Hf3O [R-3c] by r2SCAN => theoretical density 13.36 g/cm³, ΔE vs. competing phases 6 meV/atom, E_coh 6.94 eV per atom, DOS at the Fermi level 0.25 per eV per atom
Bi1 O3 Tl1 [R3c] by r2SCAN => theoretical density 9.84 g/cm³, ΔE vs. competing phases 29 meV/atom, E_coh 3.58 eV per atom